Within PET-OMat-S (machine-learned potential), tetragonal PtTa (space group P4/nmm, tetragonal) (biaxially strained by -1.5% in the (100) plane) is found to have a minimum optical phonon frequency ω_min at the Γ point (imaginary modes negative) of 105.2 cm⁻¹.

monoclinic TlNa₂KBrCl₃ (space group Pm, monoclinic) was studied in LDA (VWN), where its calculated direct band gap equals 3.533 eV.

Within MACE-MPA-0+D3(BJ) (machine-learned potential), Ga2PAs (space group P3m1) (+3.38% shear strain between [11-20] and [1-100]) (remark: without LO-TO splitting) is found to have a highest Γ-point phonon frequency of 365 cm⁻¹.

tetragonal TaHfO₄ (space group I4₁md, tetragonal) (lattice fixed to that of HfVO₄) was studied in PBEsol+SOC, where its calculated E_g equals 0.0 eV.

Within HSE06 hybrid DFT, monoclinic In₄BNP₄ (space group Cm, monoclinic) is found to have a calculated E_g of 0.6 eV.

Within MS-PBEl, rhombohedral VLa₂CdO₆ (space group R3̄, rhombohedral) is found to have a largest on-site spin moment of 0.932 μ_B.

Within rVV10, CaAgSeCl (space group R-3m) is found to have a minimum optical phonon frequency ω_min at the Γ point (imaginary modes negative) of 49.86 cm⁻¹.

Within HSE06 hybrid DFT, trigonal GaMgTlCl₆ (space group P312, trigonal) (remark: without LO-TO splitting) is found to have a highest Γ-point phonon frequency of 303 cm⁻¹.

Within HSE06 hybrid DFT, rhombohedral Sc₃C (space group R3̄c, rhombohedral) is found to have an average DOS within approximately ±0.2 eV of the Fermi level of 1.035 states/eV per atom.

L12 Cu₃Au (space group Pm3̄m, cubic) was studied in DFT-LDA, where its average DOS within approximately ±0.2 eV of the Fermi level equals 0.247 states/eV per atom and its average v_F equals 8.702 10⁵ m/s.

trigonal nickel(II) perrhenate (space group P3̄m1, trigonal) (biaxially strained by +2% in the (0001) plane) was studied in DFT (PBEsol), where its largest on-site spin moment equals 1.623 μ_B.

hexagonal SnPdBa (space group P6₃/mmc, hexagonal) (lattice fixed to that of BaCuSn) was studied in r2SCAN meta-GGA, where its average DOS within approximately ±0.2 eV of the Fermi level equals 0.946 states/eV per atom.